SrCu7F12 (Im-3, No. 204)
functional: r²SCAN
magnetic polarization J: 0.15 T
spin polarization at E_F: -100 %

KMgMoCl6 (P-31c, No. 163)
functional: r2SCAN+U+rVV10
magnetic polarization J: 0.14 T

Ca3EuV4O12 (Pm, No. 6)
functional: r2SCAN+U
magnetic polarization J: 0.35 T
spin polarization at E_F: 77 %

C22H12Br4FeO2S16 (P1, No. 1)
functional: r2SCAN+rVV10
magnetic polarization J: 0.064 T
spin polarization at E_F: -47 %

Mn7Pd9 (I4/mmm, No. 139)
functional: r²SCAN
magnetic polarization J: 0.22 T
spin polarization at E_F: 28 %

Tl2Pu2Br7 (Cmmm, No. 65)
functional: r2SCAN+rVV10
magnetic polarization J: 0.34 T
spin polarization at E_F: 100 %

Na4CeSc3Se8 (R-3m, No. 166)
functional: r²SCAN
magnetic polarization J: 0.030 T

Ni4Rh3Cu (I4/mmm, No. 139)
functional: r²SCAN
magnetic polarization J: 0.76 T
spin polarization at E_F: -60 %

HfMn (Pm-3m, No. 221)
functional: r²SCAN
magnetic polarization J: 0.78 T
spin polarization at E_F: -59 %

Ti5AgGa3 (P63/mcm, No. 193)
functional: r²SCAN
magnetic polarization J: 0.11 T
spin polarization at E_F: -16 %

NaAlF5 (C2/c, No. 15)
functional: r²SCAN
magnetic polarization J: 0.13 T

Na2CdAcF8 (Pmmm, No. 47)
functional: r²SCAN
magnetic polarization J: 0.067 T
spin polarization at E_F: -100 %